Q: What does GGA-PBEsol give for a Sn atom occupying a Ga lattice site (SnGa) (site 5 of 5) in AlGa5AsSb5 in No. 6 (1 in 20) (remark: doubtful)?
A: The substitutional energy is 0.50 eV.

Q: What does MACE-MPA-0 (machine-learned potential) give for BiAg3O4 in No. 218?
A: The bulk elastic modulus is 81 GPa.

Q: What does optB86b-vdW give for B19′ PdTi (010) (13.6 Å film) (remark: doubtful: it includes the strain energy of another functional's geometry)?
A: The surface formation energy is 2.10 J/m^2.

Task: estimate the optB88-vdW result for InPt5 (010) in No. 65 (6.0 Å film) (remark: doubtful).
Answer: density of states N(E) averaged over approximately E_F ± 0.2 eV 0.910 states/eV per atom

Task: estimate the GGA-PBEsol result for Pd2UGe2 in No. 139 (remark: not the ground state).
Answer: density of states N(E) averaged over approximately E_F ± 0.2 eV 1.773 states/eV per atom, spin polarisation near the Fermi level 57.70 % and maximum local spin moment 2.014 μB
Measurements on Pd2UGe2 (I4/mmm) find an ordered moment of 2 μB (ThCr2Si2 type, for U).

Task: estimate the GGA-PBEsol result for Co substituting for W in BaWO4 in C2/c (1 in 4) (remark: doubtful).
Answer: computed largest E_g near the Fermi energy 2.141 eV

Task: estimate the HSE result for ZnIrSr2 (11-20) in No. 160 (19.5 Å film) (remark: doubtful: it includes the strain energy of another functional's geometry).
Answer: surface formation energy 0.68 J/m^2

Q: What does PET-OMat-S (machine-learned potential) give for a Sn atom occupying a Zn lattice site (SnZn) (site 1 of 5) in Zn15Cu in No. 187 (1 in 45)?
A: The substitutional energy is 0.92 eV.

Task: estimate the HSE result for ZnCd3STe2Se in No. 6.
Answer: conduction-band effective mass 0.12 m_0

Q: What does GGA-PBEsol give for Hf2Co4Ga3 in C2/m (remark: without LO-TO splitting)?
A: The top zone-centre optical mode is 273 cm-1.

Q: What does GGA-PBEsol give for Cu8Pt2Rh in No. 12?
A: The frequency of the lowest Γ-point optical mode (negative values denote imaginary frequencies) is 94.34 cm-1.

Task: estimate the r²SCAN result for Ca2Pt4GaSi3 in P-4m2.
Answer: density of states N(E) averaged over approximately E_F ± 0.4 eV 0.466 states/eV per atom